{"formula": "rhombohedral HfZr4CN4", "sg": "R3m", "case": "-1.5% biaxial strain in the (0001) plane", "xc": "DFT (PBE)", "near-Fermi-level density of states (DOS, window half-width ≈ 0.2 eV) [states/eV per atom]": 0.310, "strain energy [meV per atom]": 8.115, "half-trace of the in-plane stress tensor (compression negative) [GPa]": -7.150}
{"formula": "cubic ThLa", "sg": "Pm-3m", "xc": "DFT (PBEsol)", "near-Fermi-level density of states (DOS, window half-width ≈ 0.2 eV) [states/eV per atom]": 2.082, "mean Fermi velocity ⟨vF⟩ [10⁵ m/s]": 3.572}
{"formula": "tetragonal PtHg", "sg": "P4/mmm", "xc": "DFT (r2SCAN)", "near-Fermi-level density of states (DOS, window half-width ≈ 0.2 eV) [states/eV per atom]": 0.259, "mean Fermi velocity ⟨vF⟩ [10⁵ m/s]": 10.93, "shear modulus (VRH average) [GPa]": 34.70, "isotropic Young's modulus in the Voigt–Reuss–Hill (VRH) scheme [GPa]": 97.15, "stiffness matrix element C11 [GPa]": 226.8, "stiffness matrix element C12 [GPa]": 115.5}
{"formula": "rock-salt LuSe", "xc": "DFT (PBE)", "near-Fermi-level density of states (DOS, window half-width ≈ 0.2 eV) [states/eV per atom]": 0.489, "mean Fermi velocity ⟨vF⟩ [10⁵ m/s]": 8.402}
{"formula": "Na4RuPtSb4", "sg": "C2/m", "case": "+2.25% uniaxial strain along [010], other dimensions held", "xc": "BLYP", "near-Fermi-level density of states (DOS, window half-width ≈ 0.2 eV) [states/eV per atom]": 0.475}
{"formula": "tetragonal LiLaZn4Ge4", "sg": "P4mm", "xc": "TPSS", "near-Fermi-level density of states (DOS, window half-width ≈ 0.2 eV) [states/eV per atom]": 0.186}
{"formula": "cubic LuYCo4", "sg": "F-43m", "case": "+1% uniaxial strain along [110]", "xc": "DFT (PBE)", "near-Fermi-level density of states (DOS, window half-width ≈ 0.2 eV) [states/eV per atom]": 1.108, "degree of spin polarisation around EF [%]": -66.68, "maximum site-projected spin moment [μB]": 1.141, "strain energy [meV per atom]": 0.401, "longitudinal stress in uniaxial tension (+) or compression (−) [GPa]": 0.875}
{"formula": "rhombohedral Li4CaCdSn2", "sg": "R-3m", "xc": "vdW-DF-cx", "near-Fermi-level density of states (DOS, window half-width ≈ 0.2 eV) [states/eV per atom]": 0.262}